First-principles data

compound, symmetry, method, "optical dielectric constant (real part, 633 nm)", imaginary permittivity ε″ at 633 nm
tetragonal IrBaGe₃, I4mm, DFT-r2SCAN, -5.0, 12
tetragonal ordered SnSb₀.₈As₀.₂, I4/mmm, r2SCAN+rVV10, -34, 27
orthorhombic GaRhLaCa, Amm2, DFT-r2SCAN, -2.2, 21
orthorhombic InZn₅Zr₆, Immm, DFT-r2SCAN, 4.4, 26
tetragonal ScY₂Ge₂, P4/mbm, DFT-r2SCAN, 8.2, 16
monoclinic PtNb₂Ta₅, C2/m, DFT-r2SCAN, -9.0, 25
Ni4IrGa5, P4/mmm, DFT-r2SCAN, -1.1, 11
rhombohedral La₈As₃PTe₄, R3̄m, r2SCAN+rVV10, 6.9, 1.6
tetragonal Co₈Sc, I4/mmm, DFT-r2SCAN, -6.1, 23
tetragonal CuNbSi, I4/mmm, DFT-r2SCAN, 4.2, 21
tetragonal PtSr₃Ba, I4mm, r2SCAN+rVV10, -5.8, 8.3
ZrNb2Mo, P4/mmm, DFT-r2SCAN, -5.6, 29
IrIn, C2/m, DFT-r2SCAN, -1.6, 19
tetragonal Ag₃PdMg₄, P4/mmm, DFT-r2SCAN, -13, 11
monoclinic CrMnS₄, C2/m, r2SCAN+rVV10, 6.4, 9.5
Sr2GaBi5, I4mm, r2SCAN+rVV10, -15, 21